DFT results

MgCd3Te4 [No. 156] by B3PW91 → calculated band gap E_g 2.10 eV
K2CdBr4 [No. 12] by DD-r²SCANH → calculated band gap E_g 5.60 eV
Tl2ZrF6 [No. 164] by HISS → calculated band gap E_g 6.43 eV
TiAuZn2 [F-43m] by HSE12 → calculated band gap E_g 0.00 eV